Simulation summary

HgTeCl [P-1], sheet, 1 layer by rVV10 → ΔE_f -0.26 eV atom⁻¹
SnGeTe₂S₂ [C2] by GGA-PBEsol → ΔE_f -0.16 eV atom⁻¹
ScCuSSe [C2/m] by PET-OMat-S (machine-learned potential) → ΔE_f -1.20 eV atom⁻¹
InGa₂TeSe₂ [Cm] by MACE-MPA-0+D3(BJ) (machine-learned potential) → ΔE_f -0.47 eV atom⁻¹
keatite (silicon dioxide) by TM (remark: doubtful: it includes the strain energy of another functional's geometry) → ΔE_f -2.83 eV atom⁻¹; vs measured: SiO2 (low-quartz, P3121): formation enthalpy -910.6 kJ/mol (298 K)
InGaAlTe₃ [Cm] by rev-vdW-DF2 → ΔE_f -0.33 eV atom⁻¹
Ti₆Pt₇Al₁₆ [Fm-3m] by rMS-RPBEl (remark: doubtful: it includes the strain energy of another functional's geometry) → ΔE_f -0.87 eV atom⁻¹
Ag₁₂InAu₃ [Fmm2] by GGA-PBEsol → ΔE_f -0.05 eV atom⁻¹
La2SiO5 [P21/c] by MACE-MPA-0+D3(BJ) (machine-learned potential) → ΔE_f -3.58 eV atom⁻¹
ZrPdAg [I4mm] by LDA (remark: doubtful: it includes the strain energy of another functional's geometry) → ΔE_f -0.48 eV atom⁻¹
aluminium oxide [P6₃/mmc] by r2SCAN+D3(BJ) → ΔE_f -3.25 eV atom⁻¹; vs measured: Al2O3 (phase not stated): formation enthalpy -1676 kJ/mol (298.15 K)
NaMgSb [P4/nmm] by r²SCAN → ΔE_f -0.65 eV atom⁻¹
Y2ZrN3 [P-3m1] by LDA (remark: doubtful: it includes the strain energy of another functional's geometry) → ΔE_f -2.15 eV atom⁻¹
Zn₃SeTe₂ [Cc] by r²SCAN → ΔE_f -0.65 eV atom⁻¹
SiBiTe3 [R-3], sheet, 1 layer by MS1 (remark: doubtful: it includes the strain energy of another functional's geometry) → ΔE_f -0.15 eV atom⁻¹
Fr₉Bi₂Sb [Immm] by GGA-PBEsol → ΔE_f -0.29 eV atom⁻¹